When orthorhombic NiCo4 in Immm (+2.4% (100) biaxial strain) is calculated with MEAM (force field) (remark: without LO-TO splitting), the top optical phonon is 298 cm⁻¹.
We ran PET-MAD-S 1.6 (machine-learned potential) on CaSrMgMoO6 in F-43m (remark: without LO-TO splitting) and found that its top optical phonon is 863 cm⁻¹.
When Sr2NbO4 in I4/mmm is calculated with r²SCAN (remark: without LO-TO splitting), the top optical phonon is 626 cm⁻¹.
We ran GGA-PBEsol on orthorhombic Co5AlTa2 in C222 (uniaxial strain ε = +1.2% along [100]) (remark: without LO-TO splitting) and found that its top optical phonon is 387 cm⁻¹.
When GaSBr in C2/m is calculated with HSE06+D3 (remark: without LO-TO splitting), the top optical phonon is 367 cm⁻¹.
We ran r²SCAN on Ti3Cd2 in R-3m (on the lattice of Ti3Al2) (remark: without LO-TO splitting) and found that its top optical phonon is 271 cm⁻¹.
When merenskyite (palladium ditelluride) (uniaxial strain ε = -2.25% along [0001]) is calculated with PET-OMat-S (machine-learned potential) (remark: without LO-TO splitting), the top optical phonon is 175 cm⁻¹.
We ran GGA-PBEsol on tetragonal CuBaP in I41md (remark: without LO-TO splitting) and found that its top optical phonon is 291 cm⁻¹.